Simulation summary

HSE06 on r2SCAN geometries predicts that an In atom (bonded to 5 O; 2.48 Å from the defect) at interstitial H (charge -1; as a hydroxyl; nearest metals In at 2.5 Å, In at 2.5 Å, In at 2.6 Å, In at 2.8 Å and In at 2.8 Å) in amorphous In2O3 (remark: such values missed their lab check, which had only other elements; a learned potential made the glass; it may ionize in a larger cell; metals trap two of the electrons, and in HSE06 such forms are almost never as stable as charge +1; includes a lasting rearrangement of the glass) has a C_Q (e²qQ/h) of ¹¹⁵In of 279 MHz.
r2SCAN predicts that an In atom (with a share of the trapped electrons; neighbours O at 2.20 and 2.57 Å; nearest metal In at 3.46 Å; 2.91 Å from the defect) at interstitial H (charge -1; as a hydroxyl; nearest metals Zn at 2.4 Å, Zn at 2.4 Å, Ga at 2.6 Å, In at 2.9 Å and In at 3.5 Å) in amorphous InGaZnO4 of low density (5.24 g/cm³) (remark: such values missed their lab check, which had only other elements; a learned potential made the glass; it may ionize in a larger cell; metals trap two of the electrons, and in HSE06 such forms are almost never as stable as charge +1) has a C_Q (e²qQ/h) of ¹¹⁵In of -357 MHz and a quadrupolar asymmetry of 0.27.
r2SCAN with semicore states gives an In atom (bonded to 5 O at 2.10 to 2.21 Å) in amorphous In-Ga-Zn oxide (In:Ga:Zn = 2:1:1) (defect-free, quenched sample 4) (remark: such values missed their lab check, which had only other elements; a learned potential made the glass) a C_Q (e²qQ/h) of ¹¹⁵In of -214 MHz.
LAK on r2SCAN geometries predicts that an In atom (neighbours O at 2.04, 2.07, 2.08 and 2.10 Å; nearest metal Ga at 3.14 Å; 2.22 Å from the defect) at an O vacancy (charge +2; the missing O was bonded to 2 In and 1 Ga; nearest metals In at 2.2 Å, In at 2.4 Å, Ga at 2.8 Å, Ga at 3.1 Å and Ga at 3.4 Å) in non-crystalline In-Ga oxide of metal composition In:Ga = 1:1 (remark: such values missed their lab check, which had only other elements; a learned potential made the glass; includes a lasting rearrangement of the glass) has a C_Q (e²qQ/h) of ¹¹⁵In of 386 MHz and a quadrupolar asymmetry of 0.12.
LAK on r2SCAN geometries gives an In atom (with a share of the trapped electrons; neighbours O at 2.15, 2.18, 2.19, 2.24 and 2.41 Å; nearest metal Ga at 2.73 Å; 1.94 Å from the defect) at an O vacancy (charge 0; the missing O was bonded to 1 In and 2 Ga; nearest metals Ga at 1.2 Å, In at 1.9 Å, Ga at 2.1 Å, Ga at 3.3 Å and Zn at 3.4 Å) in amorphous In-Ga-Zn-O (In:Ga:Zn = 2:1:2) (remark: such values missed their lab check, which had only other elements; a learned potential made the glass; it may ionize in a larger cell; the sign means little, as η is near 1) a C_Q (e²qQ/h) of ¹¹⁵In of -146 MHz and a quadrupolar asymmetry of 0.97.
LAK on r2SCAN geometries predicts that an In atom (bonded to 5 O at 2.12 to 2.25 Å) in amorphous In-Zn oxide (In:Zn = 1:3) (defect-free, quenched sample 3) (remark: such values missed their lab check, which had only other elements; a learned potential made the glass) has a C_Q (e²qQ/h) of ¹¹⁵In of 89 MHz.
HSE06 on r2SCAN geometries gives an In atom (bonded to 5 O; to 6 O without the defect; 2.47 Å from the defect) at an O vacancy (charge 0; the missing O was bonded to 3 In; nearest metals In at 1.5 Å, In at 2.1 Å, In at 2.5 Å, Zn at 2.8 Å and Zn at 3.3 Å) in amorphous In-Ga-Zn-O (In:Ga:Zn = 4:2:3) (remark: such values missed their lab check, which had only other elements; a learned potential made the glass) a C_Q (e²qQ/h) of ¹¹⁵In of 291 MHz.
HSE06 on r2SCAN geometries gives an In atom (bonded to 4 O; to 5 O without the defect; 2.40 Å from the defect) at an O vacancy (charge +2; the missing O was bonded to 3 In and 2 Zn; nearest metals Zn at 2.2 Å, In at 2.4 Å, In at 2.4 Å, Zn at 2.4 Å and In at 2.6 Å) in non-crystalline In-Zn oxide of metal composition In:Zn = 1:2 (remark: such values missed their lab check, which had only other elements; a learned potential made the glass; the sign means little, as η is near 1) a C_Q (e²qQ/h) of ¹¹⁵In of 192 MHz.
LAK on r2SCAN geometries predicts that an In atom (neighbours O at 2.11, 2.14, 2.15, 2.21, 2.34 and 2.40 Å; nearest metal In at 3.24 Å; 2.05 Å from the defect) at an O vacancy (charge +2; the missing O was bonded to 2 In and 1 Ga; nearest metals In at 2.1 Å, Ga at 2.4 Å, In at 2.8 Å, In at 3.1 Å and In at 3.5 Å) in non-crystalline In-Ga oxide of metal composition In:Ga = 3:1 (remark: such values missed their lab check, which had only other elements; a learned potential made the glass; includes a lasting rearrangement of the glass) has a C_Q (e²qQ/h) of ¹¹⁵In of 127 MHz and a quadrupolar asymmetry of 0.65.
HSE06 on r2SCAN geometries gives an In atom (bonded to 5 O at 2.05 to 2.24 Å) in amorphous In-Ga-Zn-O (In:Ga:Zn = 2:2:1) (no defects, quench #2) (remark: such values missed their lab check, which had only other elements; a learned potential made the glass; the sign means little, as η is near 1) a C_Q (e²qQ/h) of ¹¹⁵In of -163 MHz.
r2SCAN predicts that an In atom (with a share of the trapped electrons; neighbours O at 2.07, 2.21, 2.24 and 2.33 Å; nearest metal In at 2.84 Å; 2.47 Å from the defect) at interstitial H (charge -1; as a hydroxyl; nearest metals In at 2.4 Å, In at 2.5 Å, In at 2.8 Å, In at 2.9 Å and In at 2.9 Å) in amorphous In-Ga-Zn-O (In:Ga:Zn = 4:1:1) (remark: such values missed their lab check, which had only other elements; a learned potential made the glass; it may ionize in a larger cell; metals trap two of the electrons, and in HSE06 such forms are almost never as stable as charge +1; includes a lasting rearrangement of the glass) has a C_Q (e²qQ/h) of ¹¹⁵In of -136 MHz and a quadrupolar asymmetry of 0.86.
HSE06 on r2SCAN geometries predicts that an In atom (bonded to 5 O and 1 H; to 6 O without the defect; 2.13 Å from the defect) at an O vacancy holding one H (charge +1; as H on metal; the missing O was bonded to 3 In and 1 Zn; nearest metals Zn at 1.8 Å, In at 2.1 Å, In at 2.3 Å, In at 2.6 Å and In at 3.4 Å) in amorphous In-Zn oxide (In:Zn = 2:1) (remark: such values missed their lab check, which had only other elements; a learned potential made the glass) has a C_Q (e²qQ/h) of ¹¹⁵In of 296 MHz.